| Compound | Symmetry | Method | Bandgap of the input band structure (HSE06 with SOC) [eV] |
|---|---|---|---|
| Tl2TiO3 | Pnma | r2SCAN's bands fitted to HSE06's (with spin-orbit coupling) | 2.70 |